{"formula": "gaseous InH2(py)", "case": "name: dihydrido(pyridine)indium", "xc": "ωB97M-V//ωB97X-D3(BJ)", "remark": "not checked against measurements", "AEA to a weakly bound anionic complex of fragments [eV]": 1.05}
{"formula": "interstitial C at the metastable form of the coincidence interface of Al-terminated θ-CuAl2(001) with N-terminated WC-type TaN(0001)", "case": "one solute atom per 1.08 nm², matched at 3:15 surface cells, rotated by 15°, TaN strained by 0.1% and -3.7%", "xc": "DFT-PBEsol", "remark": "not checked against measurements; an idealized interface, with no sites tried inside the TaN; the clean interface may be only metastable; a lower structure may exist", "segregation energy at the most stable site, relative to an interstitial site in bulk CuAl2 (negative = favourable) [eV]": -0.54}